Simulation summary

| Compound | Space group | Case | Functional | Remark | Result | experimental value |
|---|---|---|---|---|---|---|
| V(PO4)(OH) | P-1 | - | r2SCAN+U | - | shear modulus 50 GPa; Young's modulus 126 GPa | - |
| Co₂MnAl | Fm-3m, #225 | - | r²SCAN | - | highest magnetic moment on any atom 2.86 μB; volume magnetization μ_0M 1.06 T; magnitude of the spin polarisation of the Fermi-level density of states 37 %; energy by which FM order is favored over the best competing order 40 meV per magnetic atom | saturation magnetisation = 0.988 T (bulk) |
| Bi₂Si₃O₉ | P6₃/m, #176 | - | BSE on r2SCAN | - | O K-edge linear dichroism 0.85 Mb; BSE depth of the lowest-energy O K-edge XAS peak below the CBM 0.4 eV | - |
| Cu₂AlBS₄ | I-4, #82 | - | r²SCAN | - | theoretical band-gap energy 2.15 eV | - |
| (221) A15 trimolybdenum silicide surface | - | - | r²SCAN | - | electron work function 4.16 eV | - |
| tribarium silicate | I4/mcm, #140 | - | DD-RSH-CAM with spin-orbit coupling | - | theoretical band-gap energy 6.50 eV | - |
| Ba₃CaPd | Cm, #8 | - | BEEF-vdW | - | formation energy from the elements -0.29 eV per atom | - |
| CdZnS2 | Pmn21 | - | r2SCAN+rVV10, harmonic | - | r2SCAN frequency of the softest cell-doubling mode (imaginary shown as negative) 32 cm⁻¹; frequency of the top phonon branch at Γ at the r2SCAN level, ignoring LO-TO splitting 327 cm⁻¹; min. optical phonon freq. at Γ (DFT-r2SCAN, neg. if imag.) 46 cm⁻¹; r2SCAN phonon frequency averaged over all modes 195 cm⁻¹; zero-point energy (r2SCAN) 36.2 meV atom⁻¹; ratio of the frequencies just above and just below the lowest phonon gap in r2SCAN (1 for a gapless spectrum) 1.31 | - |
| SnTa2Se4 | Imm2 | - | r2SCAN+rVV10 | - | ρ 8.06 g/cm3; formation energy ΔE_cp relative to the most competing phases 48 meV atom⁻¹; cohesive energy of the solid 5.18 eV per atom; density of states at the Fermi energy 0.36 per eV per atom | - |
| La₃AlC₃ | Pmma, #51 | - | r²SCAN | - | ρ 5.18 g/cm3; formation energy ΔE_cp relative to the most competing phases -14 meV atom⁻¹; cohesive energy of the solid 5.83 eV per atom; density of states at the Fermi energy 0.48 per eV per atom | - |
| (112) Cs₂In₇Sb surface | P-4m2, #115 | - | r²SCAN | - | electron work function 3.09 eV | - |
| barium indium tantalate | Fm-3m, #225 | - | G0W0 from r2SCAN | - | theoretical lowest direct QP bandgap (G0W0, before subtracting the exciton binding energy) 6.42 eV | - |
| Zr4BN2 | C2/m | spin-orbit: if heavy | r²SCAN | - | electrical resistivity due to phonon scattering at 300 K in the direction of highest conductivity (r²SCAN plus any spin-orbit coupling correction) 29.81 μΩ-cm; resistivity anisotropy ρ_max/ρ_min (r2SCAN, with any spin-orbit correction) 1.71; phonon-limited resistivity at 77 K from the Ziman formula (r2SCAN, including any spin-orbit correction) 3.27 μΩ-cm; phonon-limited TCR at 300 K 0.444 % per K; electron transport relaxation time τ_tr at 300 K (Drude model, r2SCAN, incl. any SOC correction) 12.0 fs; r2SCAN plasma energy including any spin-orbit correction 3.27 eV | - |
| Y₄N₃ | R-3m, #166 | - | r2SCAN+D4 | - | net magnetization 0.00 μ_B/atom | - |
| Sr₂CuGeSi₂ | Pmm2, #25 | - | r2SCAN+rVV10 | - | atomic volume 22.7 A^3/atom | - |
| Fe₃Co₄Ga | P-4m2, #115 | - | r²SCAN | - | shear modulus 87 GPa; Young's modulus 225 GPa | - |
| Ag₂CdSiSe₃S | Cm, #8 | - | HSE06 | - | theoretical band-gap energy 1.52 eV | - |
| (210) B2 LuMg surface | Pm-3m, #221 | - | r²SCAN | - | electron work function 3.43 eV | - |
| Sc2NiSi | Amm2 | - | r2SCAN+rVV10, for the best-conducting or the mean polarisation | above a zero of ε1 at 3.33 eV that is too damped to count | lowest plasmon energy (best-conducting or mean polarization) 15.16 eV | - |
| (110) Ca₂TaMoO₆ surface | P2₁/c, #14 | - | r2SCAN+U | - | E_surf 1.48 J m-2 | - |
| moissanite-6H (carborundum) | - | - | BSE on r2SCAN | - | C K-edge linear dichroism 0.80 Mb; BSE depth of the lowest-energy C K-edge XAS peak below the CBM -2.8 eV | - |
| Mg₄CdSe₅ | P3m1, #156 | - | AMSET without the carriers' screening of phonons (r2SCAN's bands fitted to HSE06's, with spin-orbit coupling) | - | electron mobility at 900 K (AMSET) 23 cm²/Vs; maximum n-type power factor at 900 K (AMSET) 1.9 μW/(cm K²); thermoelectric power from AMSET for 10¹⁹ electrons/cm³ at 900 K -232 μV/K; maximum n-type thermoelectric figure of merit at 900 K for an assumed κ_L 0.16; electron mobility μ_e at 900 K along the second-highest-mobility axis (AMSET) 33 cm²/Vs; polar optical phonon scattering rate of electrons in the pure crystal at 900 K 236.6 per ps | - |
| Ag2MgSiTeS3 | Cm | (001) surface | r²SCAN | - | E_surf 0.34 J m-2 | - |
| tetragonal lithium indate | - | - | r²SCAN | - | formation energy from the elements -1.95 eV per atom | - |
| Al4Sb3As | P-43m | - | r2SCAN+rVV10, harmonic | - | r2SCAN frequency of the softest cell-doubling mode (imaginary shown as negative) 54 cm⁻¹; frequency of the top phonon branch at Γ at the r2SCAN level, ignoring LO-TO splitting 360 cm⁻¹; min. optical phonon freq. at Γ (DFT-r2SCAN, neg. if imag.) 73 cm⁻¹; r2SCAN phonon frequency averaged over all modes 208 cm⁻¹; zero-point energy (r2SCAN) 38.7 meV atom⁻¹; ratio of the frequencies just above and just below the lowest phonon gap in r2SCAN (1 for a gapless spectrum) 1.72 | - |
| (010) CdInAsS surface | Pca2₁, #29 | - | r²SCAN | - | E_surf 0.36 J m-2 | - |
| indium(II) selenide | R3m, #160 | - | HSE06+D3 | - | theoretical E_g (direct) 1.13 eV; theoretical band-gap energy (incl. SOC) 1.10 eV; ρ 5.72 g/cm3; formation energy ΔE_cp relative to the most competing phases 7 meV atom⁻¹ | smallest direct gap = 1.35 eV (rhombohedral), band gap = 1.32 eV (rhombohedral, indirect), density = 5.59 g/cm³ (rhombohedral) |
| Sr₄InO₅ | I4, #79 | - | r2SCAN+rVV10 | - | polarised reflectance contrast ΔR at 633 nm 13 points | - |
| Sr₃ScCrO₆ | R-3c, #167 | temperature: 300, mass of: Cr, mass: 192.0 | Boltzmann equation in r2SCAN+U, with Cr's mass set to 192 | without scattering by spins | r2SCAN+U Boltzmann-transport lattice thermal conductivity κ_lat at 300 K, averaged over x, y and z, with the mass of one element artificially changed 6.80 W/(m K); lattice thermal conductivity along the most conductive direction at 300 K from the Boltzmann transport equation (r2SCAN+U, atomic mass of one element changed) 9.63 W/(m K); lattice thermal conductivity along the least conductive direction at 300 K (BTE, r2SCAN+U, atomic mass of one element modified) 5.38 W/(m K); lattice thermal conductivity anisotropy ratio κ_max/κ_min at 300 K (BTE, r2SCAN+U, one element's mass changed) 1.79; isotopically pure κ_lat at 300 K (orientational average, phonon BTE, r²SCAN+U, mass substitution on one element) 6.83 W/(m K); κ_lat(300 K) along the a axis from the BTE with r2SCAN+U force constants and mass substitution on one element 5.38 W/(m K) | - |
| Zr₃AsTe₃ | P2₁/m, #11 | - | Meep, on r2SCAN+rVV10 | - | dense-line contrast of the mask 94.0 %; reticle-induced offset in best focus between two pitches 7.4 nm | - |
| GeAsSe | Pnna | - | r2SCAN, of the electrons alone, at long wavelengths | - | optical anisotropy Δn 0.398; optical index n 2.951 | - |
| ZnSnAsP | I2₁2₁2₁, #24 | - | r²SCAN | - | electronic contribution to the dielectric constant from r2SCAN 11.94 | - |